First-principles data

| Crystal | Symmetry | System | Theory | Shortest Ti–Ti distance [Å] |
|---|---|---|---|---|
| ordered Hf1.75Ti0.25Ir | Cm | close pair | r2SCAN | 2.999 |
| ordered Hf4.5Ti0.5N2 | P-1 | middle pair | r2SCAN | 4.266 |
| tantalum titanium aluminum carbide Ta11TiAl3C9 | Cm | far pair | r2SCAN | 7.177 |